Calculated properties

According to HSE12s, orthorhombic CuGaSe3Zr (space group No. 63) has a calculated lowest direct bandgap of 0.939 eV.
According to HSE, orthorhombic Ag2RaSe4Si (space group No. 23) has a volume per atom of 27.5 Å³ per atom.
At the r2SCAN+D3(BJ)-ATM level, Hf substituting for Sc (3-fold site) in orthorhombic PSc3 (space group No. 62) (1 out of 24) shows a ΔE_sub of 0.28 eV.
According to r²SCAN, monoclinic CGePbSi7 (space group No. 6) has a calculated density of 4.055 g/cm³, a mean nearest-neighbour (NN) spacing of 2.249 Å, an a-axis lattice constant of 6.664 Å, a unit-cell edge length b of 3.821 Å, a lattice parameter c of 15.87 Å and a lattice angle β of the conventional cell of 98.13 degrees.
According to WC, monoclinic Cd2S3Se3Zn4 (space group No. 8) has an electron effective mass of 0.10 m₀.
At the r²SCAN level, the (100) surface of tetragonal As4CdGeIn2 (space group No. 121) (15.1 Å thick film) shows a work function φ of 3.95 eV.
At the HSE level, the (10-11) surface of Co4Pd (space group R-3m) (8.8 Å film) (remark: doubtful: the cells may be in different spin or electronic states, so their differences needn't come from the stated change) shows a work function φ of 4.32 eV.
At the LDA+U level, the (100) surface of dittmarite-type H2KMnO5P (11.3 Å thick film) (remark: not the ground state) shows a net magnetic moment μ of 0.50 μB/atom.
According to PET-OMat-S (machine-learned potential), the (100) surface of CsCo2S2 (space group I4/mmm) (7.4 Å film) has a surface energy of 0.29 J m-2.
At the DFT-LDA level, the (010) surface of orthorhombic Al2Mn (space group No. 70) (9.8 Å thick film) (remark: doubtful: it includes the strain energy of another functional's geometry) shows a surface energy of 2.44 J m-2.
At the r²SCAN level, monoclinic AgHgRbSe2 (space group No. 12) shows a calculated band gap of 0.34 eV.
According to vdW-DF3-opt1, tetragonal AlCuIrRu (space group No. 99) (remark: doubtful: it includes the strain energy of another functional's geometry) has a formation energy per atom of -0.18 eV atom⁻¹.
According to GGA-PBEsol, Bi substituting for In (site 2 of 2) in indium(III) antimonide-IV (space group No. 63) (1 out of 12) has a ΔE_sub of 0.28 eV.
At the HISS level, a (010)-oriented film of CdMgS2 (thickness ≈ 13 Å, Zn substituted for the outermost Mg) shows an ionization potential of 6.08 eV.
According to CHGNet 0.3.0 (machine-learned potential), the (101) surface of tetragonal CaNi4Sn2 (space group No. 140) (5.4 Å thick film) has a surface energy of 0.92 J m-2.
According to GGA-PBEsol, monoclinic Ge3PdSc3 (space group No. 12) has an average DOS within approximately ±0.4 eV of the Fermi level of 0.493 states/eV per atom.